Within optB88-vdW//rev-vdW-DF2, the surface reaction HfNI_ads → HfI_ads + N_ads on HfN(100) terminated by both Hf and N atoms (remark: the same calculation in rev-vdW-DF2 missed its lab check) is found to have a forward barrier E<sub>a</sub>,fwd, referenced to the adsorbed reactant of 3.45 eV.
an added Co atom in a-Al<sub>2</sub>SiO<sub>5</sub> (charge -1, Fermi level at mid-gap, mean over cells' lowest sites) was studied in PBEsol on r2SCAN geometries (remark: not checked against measurements; a learned potential made the glass), where its formation energy in the Co-rich limit (bulk Co reference) equals 4.48 eV and its solution energy relative to an isolated Co atom equals -1.34 eV.
Within r2SCAN+rVV10, a C atom (bonded to 3 H and O; one of 3 alike) of intact adsorbed Si(nPr)(OMe)3 on hydroxylated monoclinic ZrO<sub>2</sub> (-111) facet with 4.5 μ-OH groups per nm² (coverage 0.75 per nm²) (remark: a bond of the surface opens) is found to have a length of the C–H bond of 1.09 angstrom, a length of the C–O bond of 1.43 angstrom and a height relative to the topmost heavy atom of the surface before adsorption of 1.7 angstrom.
hydrogen transfer from adsorbed HCHO to the Si-terminated HfSi(210) surface (b < c < a setting) to form adsorbed HCO was studied in harmonic transition-state theory on r2SCAN+rVV10//rev-vdW-DF2 (remark: the same calculation in rev-vdW-DF2 missed its lab check on barriers), where its decadic logarithm of the forward rate coefficient in s⁻¹ at 200 °C equals 5.5, its decadic logarithm of the forward rate coefficient in s⁻¹ at 300 °C equals 6.9, its decadic logarithm of the forward rate coefficient in s⁻¹ at 400 °C equals 7.9, its log10 of the reverse rate constant in s⁻¹ at 300 °C, per site at unit coverages equals 8.0 and its base-10 logarithm of the reactive sticking coefficient at 300 °C equals 0.0.
Gallium replacing silicon at the carbon core of the Lomer edge dislocation in silicon carbide (F-43m) (Burgers vector 1/2⟨110⟩, line along ⟨110⟩, glide plane (001), core structure: 5/7 ring, one defect per 12.3 Å of line) was studied in r²SCAN (remark: the crystal between the cell's cores is strongly sheared), where its nearest-neighbor distance of Ga at the dislocation core, charge state -1 equals 2.05 angstrom, its Löwdin atomic charge of Ga at the dislocation core (defect charge state -1) equals 0.51 e, its separation between the most favourable binding site and the centre of the dislocation core in charge state -1 equals 3.1 angstrom and its excess Voronoi volume, in the undecorated dislocation core, of the lowest-energy site for defect charge -1 equals 19.8 %.
Within r2SCAN molecular dynamics, the recoil ejection of Cl from the surface of amorphous HfO2 with 6.7 OH per nm², then modified (OH replaced by Cl: 1.7 per nm²) (kick along the outward normal to the Cl atom, which has 2 Cl-Hf bonds to the surface and lies 2.32 Å below the highest atom, 1.19 nm² cell at 0 K) (remark: not checked against measurements; a learned potential made the glass) is found to have a residual outward E<sub>k</sub> of escaped Cl (est., E<sub>recoil</sub> = 7.236 eV) of 0.49 eV and a residual outward E<sub>k</sub> of escaped Cl (est., E<sub>recoil</sub> = 8.37 eV) of 1.64 eV.
Within r²SCAN, an O atom (bonded to 1 In, 2 Ga and 1 Zn; 3.58 Å from the defect) at an O vacancy (charge +2; the missing O was bonded to 3 Ga and 1 Zn; nearest metals Ga at 2.1 Å, Ga at 2.3 Å, Ga at 2.3 Å, Zn at 2.4 Å and Ga at 3.0 Å) in amorphous 1:3:2 indium-gallium-zinc oxide (remark: such values missed their lab check; a learned potential made the glass) is found to have a ¹⁷O quadrupolar coupling constant C_Q of 3.47 MHz and a η<sub>Q</sub> of 0.43.
Within HSE06 on r2SCAN+rVV10 geometries, P42/nmc tetragonal HfO<sub>2</sub> containing 3.12% barium and 3.12% tungsten on the metal sites (stress-free, one quasi-random Hf30BaWO64 cell) (remark: the same calculation in r2SCAN+rVV10 missed its lab check; the tetragonal cell is distorted, and is tetragonal only on average) is found to have an energy relative to the polar orthorhombic Pca2_1 phase of 36.1 meV per formula unit.